First-principles data

According to r2SCAN+rVV10, RP-phase Sr5Ti4O13 with 2 Sn_Ti per 2 f.u. (lowest arrangement found, stress-free, space group Aea2) (remark: not checked against measurements; its symmetry isn't settled) has a largest displacement of O from its ideal site of 0.48 Å.